{"compound": "C20H12AgN3O3", "space_group": "P-1, No. 2", "method": "r2SCAN+rVV10", "average QTAIM charge of Ag [e]": 0.65, "average QTAIM charge of C [e]": 0.09, "average QTAIM charge of O [e]": -0.58, "average QTAIM charge of N [e]": -0.58, "average QTAIM charge of H [e]": 0.09}
{"compound": "Tl2UTe2O8", "space_group": "P-1, No. 2", "method": "DFT (r2SCAN)", "average QTAIM charge of Tl [e]": 0.79, "average QTAIM charge of U [e]": 3.05, "average QTAIM charge of Te [e]": 2.34, "average QTAIM charge of O [e]": -1.16}
{"compound": "CuRhCl4", "space_group": "P-1", "method": "r2SCAN+rVV10", "average QTAIM charge of Cu [e]": 0.74, "average QTAIM charge of Rh [e]": 0.97, "average QTAIM charge of Cl [e]": -0.43}
{"compound": "LaMg6Zn4", "space_group": "P-6m2", "method": "DFT (r2SCAN)", "average QTAIM charge of La [e]": 1.25, "average QTAIM charge of Mg [e]": 1.38, "average QTAIM charge of Zn [e]": -2.38}
{"compound": "C11H4Cl2F3N5O3S4", "space_group": "P-1, No. 2", "method": "r2SCAN+rVV10", "average QTAIM charge of F [e]": -0.68}
{"compound": "ScZrTi2As2", "space_group": "I4mm, No. 107", "method": "DFT (r2SCAN)", "average QTAIM charge of Sc [e]": 1.47, "average QTAIM charge of Zr [e]": 1.19, "average QTAIM charge of Ti [e]": 0.68, "average QTAIM charge of As [e]": -2.01}
{"compound": "FeNi", "space_group": "C2/m", "method": "DFT (r2SCAN)", "average QTAIM charge of Fe [e]": 0.13, "average QTAIM charge of Ni [e]": -0.13}
{"compound": "Hf2InP", "space_group": "R3m", "method": "DFT (r2SCAN)", "average QTAIM charge of Hf [e]": 1.40, "average QTAIM charge of In [e]": -0.85, "average QTAIM charge of P [e]": -1.96}
{"compound": "CuZnF5", "space_group": "C2/c, No. 15", "method": "DFT (r2SCAN)", "average QTAIM charge of Cu [e]": 1.78, "average QTAIM charge of Zn [e]": 1.59, "average QTAIM charge of F [e]": -0.67}
{"compound": "La2ScNiRh2Sn3", "space_group": "Amm2, No. 38", "method": "DFT (r2SCAN)", "average QTAIM charge of La [e]": 1.37, "average QTAIM charge of Sc [e]": 1.59, "average QTAIM charge of Ni [e]": -0.72, "average QTAIM charge of Rh [e]": -1.36, "average QTAIM charge of Sn [e]": -0.30}
{"compound": "Li4TlBiO6", "space_group": "C2, No. 5", "method": "DFT (r2SCAN)", "average QTAIM charge of Li [e]": 0.91, "average QTAIM charge of Tl [e]": 1.54, "average QTAIM charge of Bi [e]": 2.52, "average QTAIM charge of O [e]": -1.28}
{"compound": "PtAuGa2", "space_group": "C2/m, No. 12", "method": "DFT (r2SCAN)", "average QTAIM charge of Pt [e]": -0.91, "average QTAIM charge of Au [e]": -0.60, "average QTAIM charge of Ga [e]": 0.75}
{"compound": "LiUNbO6", "space_group": "P21/c", "method": "DFT (r2SCAN)", "average QTAIM charge of Li [e]": 0.92, "average QTAIM charge of U [e]": 3.06, "average QTAIM charge of Nb [e]": 2.85, "average QTAIM charge of O [e]": -1.14}
{"compound": "NaSnSbBr6", "space_group": "P42nm, No. 102", "method": "r2SCAN+rVV10", "average QTAIM charge of Na [e]": 0.88, "average QTAIM charge of Sn [e]": 1.23, "average QTAIM charge of Sb [e]": 1.45, "average QTAIM charge of Br [e]": -0.59}
{"compound": "C10H24Ga2I6P2", "space_group": "P-1", "method": "r2SCAN+rVV10", "average QTAIM charge of Ga [e]": 1.01, "average QTAIM charge of C [e]": -0.39, "average QTAIM charge of P [e]": 1.70, "average QTAIM charge of H [e]": 0.05, "average QTAIM charge of I [e]": -0.44}
{"compound": "Ba3GaN3", "space_group": "P63/m, No. 176", "method": "DFT (r2SCAN)", "average QTAIM charge of Ba [e]": 1.34, "average QTAIM charge of Ga [e]": 1.12, "average QTAIM charge of N [e]": -1.71}
{"compound": "CuMnNp2O8", "space_group": "P-1", "method": "r2SCAN+U", "average QTAIM charge of Cu [e]": 1.28, "average QTAIM charge of Mn [e]": 1.87, "average QTAIM charge of Np [e]": 2.80, "average QTAIM charge of O [e]": -1.09}
{"compound": "La2MgGa6", "space_group": "P-3m1, No. 164", "method": "DFT (r2SCAN)", "average QTAIM charge of La [e]": 1.35, "average QTAIM charge of Mg [e]": 1.49, "average QTAIM charge of Ga [e]": -0.70}
{"compound": "β-sodium aluminate", "method": "DFT (r2SCAN)", "average QTAIM charge of Na [e]": 0.87, "average QTAIM charge of Al [e]": 2.56, "average QTAIM charge of O [e]": -1.71}
{"compound": "BaMg(CO3)2", "space_group": "R-3c", "method": "DFT (r2SCAN)", "average QTAIM charge of Ba [e]": 1.69, "average QTAIM charge of Mg [e]": 1.79, "average QTAIM charge of C [e]": 2.37, "average QTAIM charge of O [e]": -1.37}
{"compound": "C12H14N4NiO6", "space_group": "P-1, No. 2", "method": "r2SCAN+rVV10", "average QTAIM charge of Ni [e]": 1.34, "average QTAIM charge of C [e]": 0.66, "average QTAIM charge of O [e]": -1.25, "average QTAIM charge of N [e]": -1.28, "average QTAIM charge of H [e]": 0.24}
{"compound": "Nb2FeRh9", "space_group": "P4/mmm, No. 123", "method": "DFT (r2SCAN)", "average QTAIM charge of Nb [e]": 1.51, "average QTAIM charge of Fe [e]": 0.77, "average QTAIM charge of Rh [e]": -0.42}
{"compound": "Cs2PaSeI5", "space_group": "I4mm, No. 107", "method": "r2SCAN+rVV10", "average QTAIM charge of Cs [e]": 0.84, "average QTAIM charge of Pa [e]": 2.11, "average QTAIM charge of Se [e]": -0.88, "average QTAIM charge of I [e]": -0.58}
{"compound": "Pd12CuB4", "space_group": "Im-3", "method": "DFT (r2SCAN)", "average QTAIM charge of Pd [e]": -0.12, "average QTAIM charge of Cu [e]": 0.32, "average QTAIM charge of B [e]": 0.29}